First-principles data

We ran r2SCAN+rVV10 on C₁₈H₂₄Br₄I₂S₈ (space group No. 12) and found that its electron DOS mass mde is 3.4 mₑ, its effective density of states for electrons at room temperature is 1.5e+20 cm⁻³, its CB1–CB2 separation is 1.60 eV, its hole effective mass is 4.9 mₑ, its hole density-of-states effective mass is 6.4 mₑ and its NV (300 K) is 4e+20 cm⁻³. When Ge1 Mg1 Na2 O4 (space group No. 7) is calculated with r²SCAN, the electron DOS mass mde is 0.41 mₑ, the effective density of states for electrons at room temperature is 6.7e+18 cm⁻³, the CB1–CB2 separation is 3.10 eV, the hole effective mass is 8.0 mₑ, the hole density-of-states effective mass is 9.0 mₑ and the NV (300 K) is 6.8e+20 cm⁻³. We ran r2SCAN+rVV10 on C₁₆H₈F₄I₂N₂O₂ (space group No. 2) and found that its electron DOS mass mde is 2.7 mₑ, its effective density of states for electrons at room temperature is 1.1e+20 cm⁻³, its CB1–CB2 separation is 1.22 eV, its hole effective mass is 2.5 mₑ, its hole density-of-states effective mass is 2.8 mₑ and its NV (300 K) is 1.2e+20 cm⁻³. We ran r²SCAN on Ba3 H8 Mg1 (space group No. 186) and found that its electron DOS mass mde is 1.7 mₑ, its effective density of states for electrons at room temperature is 5.4e+19 cm⁻³, its CB1–CB2 separation is 0.00 eV, its hole effective mass is 1.6 mₑ, its hole density-of-states effective mass is 1.5 mₑ and its NV (300 K) is 4.8e+19 cm⁻³. We ran r2SCAN+U on NiPdAlF6 (space group C2/c) and found that its electron DOS mass mde is 14 mₑ, its effective density of states for electrons at room temperature is 1.3e+21 cm⁻³, its splitting between the lowest CB and the next like-spin CB is 0.00 eV, its hole density-of-states effective mass is 32 mₑ, its NV (300 K) is 4.4e+21 cm⁻³ and its separation of the two highest valence bands in the VBM spin channel is 0.00 eV. When SrSc2O4 (space group C2/c) is calculated with r²SCAN, the electron DOS mass mde is 5.4 mₑ, the effective density of states for electrons at room temperature is 3.1e+20 cm⁻³, the CB1–CB2 separation is 0.00 eV, the hole effective mass is 3.0 mₑ, the hole density-of-states effective mass is 6.5 mₑ and the NV (300 K) is 4.2e+20 cm⁻³. When Au1 Ba1 Sc1 Te3 (space group No. 62) is calculated with r2SCAN+rVV10, the electron DOS mass mde is 1.4 mₑ, the effective density of states for electrons at room temperature is 4e+19 cm⁻³, the CB1–CB2 separation is 0.00 eV, the hole effective mass is 0.39 mₑ, the hole density-of-states effective mass is 0.48 mₑ and the NV (300 K) is 8.3e+18 cm⁻³. We ran r2SCAN+U on Cr2 Fe3 O24 P6 Sb1 (space group No. 1) and found that its electron DOS mass mde is 13 mₑ, its effective density of states for electrons at room temperature is 1.2e+21 cm⁻³, its splitting between the lowest CB and the next like-spin CB is 0.07 eV, its energy distance to the bottom of the conduction band of opposite spin is 0.16 eV, its hole effective mass is 9.1 mₑ and its hole density-of-states effective mass is 5.4 mₑ. When AgV3O8 (space group P-3m1) is calculated with r²SCAN, the electron DOS mass mde is 2.4 mₑ, the effective density of states for electrons at room temperature is 9.5e+19 cm⁻³, the CB1–CB2 separation is 0.00 eV, the hole effective mass is 9.6 mₑ, the hole density-of-states effective mass is 17 mₑ and the NV (300 K) is 1.8e+21 cm⁻³. We ran r²SCAN on Ba4 N5 Np1 (space group No. 79) and found that its electron DOS mass mde is 5.4 mₑ, its effective density of states for electrons at room temperature is 3.2e+20 cm⁻³, its CB1–CB2 separation is 0.46 eV, its hole effective mass is 1.0 mₑ, its hole density-of-states effective mass is 2.7 mₑ and its NV (300 K) is 1.1e+20 cm⁻³. When P6 Sc2 Sr3 U1 (space group No. 12) is calculated with r²SCAN, the electron DOS mass mde is 7.1 mₑ, the effective density of states for electrons at room temperature is 4.7e+20 cm⁻³, the CB1–CB2 separation is 0.09 eV, the hole effective mass is 1.5 mₑ, the hole density-of-states effective mass is 3.9 mₑ and the NV (300 K) is 2e+20 cm⁻³. We ran r2SCAN+rVV10 on Br1 H1 I1 Rb3 (space group No. 12) and found that its electron DOS mass mde is 1.3 mₑ, its effective density of states for electrons at room temperature is 3.8e+19 cm⁻³, its CB1–CB2 separation is 0.48 eV, its hole effective mass is 2.0 mₑ, its hole density-of-states effective mass is 3.8 mₑ and its NV (300 K) is 1.9e+20 cm⁻³. When Co19 O32 Zn5 (space group No. 160) is calculated with r2SCAN+U, the electron DOS mass mde is 2.4 mₑ, the effective density of states for electrons at room temperature is 9.5e+19 cm⁻³, the splitting between the lowest CB and the next like-spin CB is 0.01 eV, the hole effective mass is 26 mₑ, the hole density-of-states effective mass is 14 mₑ and the NV (300 K) is 1.3e+21 cm⁻³. We ran r²SCAN on Be1 Na6 O4 (space group No. 186) and found that its electron DOS mass mde is 0.49 mₑ, its effective density of states for electrons at room temperature is 8.7e+18 cm⁻³, its CB1–CB2 separation is 2.91 eV, its hole effective mass is 19 mₑ, its hole density-of-states effective mass is 37 mₑ and its NV (300 K) is 5.7e+21 cm⁻³. We ran r2SCAN+rVV10 on Ca1 Cl6 La1 Tl1 (space group No. 163) and found that its electron DOS mass mde is 40 mₑ, its effective density of states for electrons at room temperature is 6.4e+21 cm⁻³, its CB1–CB2 separation is 0.00 eV, its hole effective mass is 1.0 mₑ, its hole density-of-states effective mass is 0.96 mₑ and its NV (300 K) is 2.3e+19 cm⁻³. We ran r²SCAN on Ga5 O14 Ti1 Y3 (space group No. 150) and found that its electron DOS mass mde is 5.0 mₑ, its effective density of states for electrons at room temperature is 2.8e+20 cm⁻³, its CB1–CB2 separation is 0.27 eV, its hole effective mass is 3.0 mₑ, its hole density-of-states effective mass is 6.4 mₑ and its NV (300 K) is 4.1e+20 cm⁻³. When Ag1 Cl1 Cs2 F8 (space group No. 71) is calculated with r²SCAN, the electron DOS mass mde is 27 mₑ, the effective density of states for electrons at room temperature is 3.5e+21 cm⁻³, the CB1–CB2 separation is 2.07 eV, the hole effective mass is 33 mₑ, the hole density-of-states effective mass is 21 mₑ and the NV (300 K) is 2.4e+21 cm⁻³. When C₁₅H₁₅N₃S (space group No. 2) is calculated with r2SCAN+rVV10, the electron DOS mass mde is 3.8 mₑ, the effective density of states for electrons at room temperature is 1.9e+20 cm⁻³, the CB1–CB2 separation is 0.01 eV, the hole effective mass is 9.8 mₑ, the hole density-of-states effective mass is 9.0 mₑ and the NV (300 K) is 6.8e+20 cm⁻³. We ran r2SCAN+U on Cr1 Ge1 Li4 O6 (space group No. 5) and found that its electron DOS mass mde is 4.2 mₑ, its effective density of states for electrons at room temperature is 2.2e+20 cm⁻³, its splitting between the lowest CB and the next like-spin CB is 2.51 eV, its energy distance to the bottom of the conduction band of opposite spin is 1.55 eV, its hole effective mass is 3.4 mₑ and its hole density-of-states effective mass is 2.3 mₑ. When C₉H₁₀CuN₆O (space group No. 2) is calculated with r2SCAN+rVV10, the electron DOS mass mde is 17 mₑ, the effective density of states for electrons at room temperature is 1.8e+21 cm⁻³, the splitting between the lowest CB and the next like-spin CB is 0.00 eV, the energy distance to the bottom of the conduction band of opposite spin is 0.29 eV, the hole effective mass is 26 mₑ and the hole density-of-states effective mass is 9.5 mₑ. We ran r²SCAN on KV5S8 (space group Cm) and found that its electron DOS mass mde is 2.0 mₑ, its effective density of states for electrons at room temperature is 7.1e+19 cm⁻³, its splitting between the lowest CB and the next like-spin CB is 0.13 eV, its energy distance to the bottom of the conduction band of opposite spin is 0.23 eV, its hole effective mass is 1.9 mₑ and its hole density-of-states effective mass is 1.7 mₑ. We ran r2SCAN+rVV10 on La3 Pa1 Rb3 S8 (space group No. 166) and found that its electron DOS mass mde is 0.67 mₑ, its effective density of states for electrons at room temperature is 1.4e+19 cm⁻³, its splitting between the lowest CB and the next like-spin CB is 0.24 eV, its energy distance to the bottom of the conduction band of opposite spin is 0.08 eV, its hole density-of-states effective mass is 9.0 mₑ and its NV (300 K) is 6.8e+20 cm⁻³. We ran r²SCAN on AgGe2O2(AsO4) (space group C2/c) and found that its electron DOS mass mde is 1.5 mₑ, its effective density of states for electrons at room temperature is 4.5e+19 cm⁻³, its CB1–CB2 separation is 0.79 eV, its hole effective mass is 3.0 mₑ, its hole density-of-states effective mass is 3.3 mₑ and its NV (300 K) is 1.5e+20 cm⁻³. When C₁₇H₁₀F₅FeNO (space group No. 4) is calculated with r2SCAN+rVV10, the electron DOS mass mde is 9.1 mₑ, the effective density of states for electrons at room temperature is 6.9e+20 cm⁻³, the CB1–CB2 separation is 0.00 eV, the hole density-of-states effective mass is 32 mₑ, the NV (300 K) is 4.6e+21 cm⁻³ and the ΔE(VB1–VB2) is 0.00 eV.